Calculated properties

CaZnPF (P4/nmm) / HSE06 / net magnetic moment: 0.00 μB/atom
Mg2Cu2GeSi (P4mm) / r2SCAN / net magnetic moment: 0.00 μB/atom
CsCd4As3 (P4/mmm) / r2SCAN+rVV10 / formation energy: -0.36 eV/atom
Y2HgZn3 intermetallic (P6/mmm), wavelength: 633, thickness: 10 / PBE, for the best-conducting or the mean polarisation / energy of the lowest plasmon for the best-conducting or the mean polarisation: 12.94 eV
aluminum arsenate (Cmcm) / r2SCAN / mean electron effective mass: 0.42 m_e
Sr7W4O19 (strontium tungsten oxide) (C2/c) / r2SCAN / electronic permittivity: 4.20 / lowest optical vibration at Γ: 53 cm⁻¹ / highest vibration at Γ, with the longitudinal shift: 880 cm⁻¹ / mean frequency of the polar vibrations: 119 cm⁻¹
quicklime (P6_3/mmc), temperature: 300, bands: hse06, carriers: holes, doping: 19 / AMSET (r2SCAN's bands fitted to HSE06's, with spin-orbit coupling) / mobility of holes at 300 K by AMSET: 16 cm²/(V s) / mobility of holes at 300 K by AMSET along the second-best axis: 11 cm²/(V s) / share of polar phonons in the pure crystal's scattering of holes at 300 K: 98 % / rate at which polar phonons scatter holes in the pure crystal at 300 K: 81.8 per ps / mobility with 10¹⁹ holes per cm³ at 300 K by AMSET: 18 cm²/(V s) / conductivity with 10¹⁹ holes per cm³ at 300 K by AMSET: 29 S/cm
MgBe2As2 (magnesium beryllium arsenide) (P-3m1) / HSE06 (remark: without LO-TO splitting) / highest zone-center phonon frequency: 486 cm-1